Y$_6$NiRu$_5$ [Cmmm, #65] by DFT-r2SCAN → average Bader volume of Y 14.5 Å3, average Bader volume of Ni 21.0 Å3, average Bader volume of Ru 25.1 Å3
SrCd$_3$Ti$_4$O$_{12}$ [Im$\bar{3}$, #204] by DFT-r2SCAN → average Bader volume of Sr 14.6 Å3, average Bader volume of Cd 13.7 Å3, average Bader volume of Ti 6.8 Å3, average Bader volume of O 11.8 Å3
LaCu [Pm$\bar{3}$m, #221] by DFT-r2SCAN → average Bader volume of La 24.1 Å3, average Bader volume of Cu 24.5 Å3
Rb3Ca2NpS6 [C2/m] by r2SCAN+rVV10 → average Bader volume of Rb 27.5 Å3, average Bader volume of Ca 13.6 Å3, average Bader volume of Np 18.3 Å3, average Bader volume of S 33.4 Å3
pyrite-type RhTe$_2$ by DFT-r2SCAN → average Bader volume of Rh 17.9 Å3, average Bader volume of Te 25.3 Å3
Cu5AlGe [P4/mmm] by DFT-r2SCAN → average Bader volume of Cu 13.8 Å3, average Bader volume of Al 8.0 Å3, average Bader volume of Ge 15.7 Å3
KBS$_2$O$_8$ [P4/ncc, #130] by DFT-r2SCAN → average Bader volume of K 19.1 Å3, average Bader volume of B 1.1 Å3, average Bader volume of S 3.6 Å3, average Bader volume of O 15.4 Å3
La$_5$Zn$_2$Sn [I4/mcm, #140] by DFT-r2SCAN → average Bader volume of La 28.9 Å3, average Bader volume of Zn 30.0 Å3, average Bader volume of Sn 43.3 Å3
MoCo$_2$B$_4$ [Immm, #71] by DFT-r2SCAN → average Bader volume of Mo 10.8 Å3, average Bader volume of Co 9.1 Å3, average Bader volume of B 6.9 Å3
Sr$_2$Mg(BO$_3$)$_2$ [R$\bar{3}$m, #166] by DFT-r2SCAN → average Bader volume of Sr 15.9 Å3, average Bader volume of Mg 4.5 Å3, average Bader volume of B 1.5 Å3, average Bader volume of O 14.1 Å3
SrAu4Ga2Al [R-3m] by DFT-r2SCAN → average Bader volume of Sr 19.4 Å3, average Bader volume of Au 25.4 Å3, average Bader volume of Ga 17.1 Å3, average Bader volume of Al 6.2 Å3
La$_6$AlSi$_2$ [Immm, #71] by DFT-r2SCAN → average Bader volume of La 29.8 Å3, average Bader volume of Al 40.2 Å3, average Bader volume of Si 28.8 Å3
In$_2$GeF$_6$ [Fm$\bar{3}$m, #225] by DFT-r2SCAN → average Bader volume of In 27.4 Å3, average Bader volume of Ge 5.4 Å3, average Bader volume of F 15.1 Å3
Na5Ce3Se8 [R-3m] by r2SCAN+rVV10 → average Bader volume of Na 9.6 Å3, average Bader volume of Ce 19.9 Å3, average Bader volume of Se 38.8 Å3
K$_4$P$_2$O$_6$·4H$_2$O [Cc, #9] by DFT-r2SCAN → average Bader volume of K 20.1 Å3, average Bader volume of H 1.6 Å3, average Bader volume of P 5.6 Å3, average Bader volume of O 18.5 Å3
MnCo$_2$Al$_4$ [R$\bar{3}$m, #166] by DFT-r2SCAN → average Bader volume of Mn 13.2 Å3, average Bader volume of Co 24.5 Å3, average Bader volume of Al 7.6 Å3
Y$_3$Sb$_2$Se [Immm, #71] by r2SCAN+rVV10 → average Bader volume of Y 16.6 Å3, average Bader volume of Sb 41.0 Å3, average Bader volume of Se 34.0 Å3
Pt$_2$CuSn$_4$ [R$\bar{3}$m, #166] by DFT-r2SCAN → average Bader volume of Pt 23.8 Å3, average Bader volume of Cu 14.4 Å3, average Bader volume of Sn 21.1 Å3
Fr₂LiGdAt₆ [No. 225] by r2SCAN+rVV10 → average Bader volume of Fr 48.0 Å3, average Bader volume of Li 4.2 Å3, average Bader volume of Gd 18.8 Å3, average Bader volume of At 56.9 Å3
Sc2Mg2CuAuZn2 [P-4m2] by DFT-r2SCAN → average Bader volume of Sc 11.6 Å3, average Bader volume of Mg 6.0 Å3, average Bader volume of Cu 24.9 Å3, average Bader volume of Au 31.2 Å3, average Bader volume of Zn 23.5 Å3
K$_2$MgNp$_2$S$_6$ [C2/m, #12] by r2SCAN+rVV10 → average Bader volume of K 21.8 Å3, average Bader volume of Mg 6.1 Å3, average Bader volume of Np 19.0 Å3, average Bader volume of S 33.6 Å3
CaLa3Rh [Pm-3m] by DFT-r2SCAN → average Bader volume of Ca 29.5 Å3, average Bader volume of La 40.8 Å3, average Bader volume of Rh 34.6 Å3
SrZnFe(PO4)2 [P-1] by r2SCAN+U → average Bader volume of Sr 17.1 Å3, average Bader volume of Zn 9.8 Å3, average Bader volume of Fe 9.6 Å3, average Bader volume of P 2.8 Å3, average Bader volume of O 14.2 Å3
RbTlSr$_2$I$_6$ [R3, #146] by r2SCAN+rVV10 → average Bader volume of Rb 30.4 Å3, average Bader volume of Tl 35.3 Å3, average Bader volume of Sr 20.5 Å3, average Bader volume of I 58.1 Å3
Ta$_6$MnIn [Pm$\bar{3}$, #200] by DFT-r2SCAN → average Bader volume of Ta 17.9 Å3, average Bader volume of Mn 15.3 Å3, average Bader volume of In 19.6 Å3
PdV$_4$S$_8$ [I$\bar{4}$m2, #119] by DFT-r2SCAN → average Bader volume of Pd 18.0 Å3, average Bader volume of V 9.2 Å3, average Bader volume of S 21.9 Å3
EuIn [P4/mmm, #123] by DFT-r2SCAN → average Bader volume of Eu 23.1 Å3, average Bader volume of In 38.0 Å3
Sr$_2$NF [R$\bar{3}$m, #166] by DFT-r2SCAN → average Bader volume of Sr 18.6 Å3, average Bader volume of N 21.1 Å3, average Bader volume of F 17.1 Å3
FrRb$_3$Au$_4$ [R$\bar{3}$m, #166] by DFT-r2SCAN → average Bader volume of Fr 38.3 Å3, average Bader volume of Rb 27.5 Å3, average Bader volume of Au 42.0 Å3
Ca$_2$CuAuP$_2$ [P$\bar{6}$m2, #187] by DFT-r2SCAN → average Bader volume of Ca 13.3 Å3, average Bader volume of Cu 17.2 Å3, average Bader volume of Au 24.5 Å3, average Bader volume of P 24.9 Å3
FrCuZrSe$_3$ [Cmcm, #63] by r2SCAN+rVV10 → average Bader volume of Fr 39.2 Å3, average Bader volume of Cu 13.8 Å3, average Bader volume of Zr 13.5 Å3, average Bader volume of Se 31.9 Å3
Cs$_3$Sc$_2$NpSe$_6$ [C2/m, #12] by r2SCAN+rVV10 → average Bader volume of Cs 35.8 Å3, average Bader volume of Sc 11.2 Å3, average Bader volume of Np 22.1 Å3, average Bader volume of Se 35.6 Å3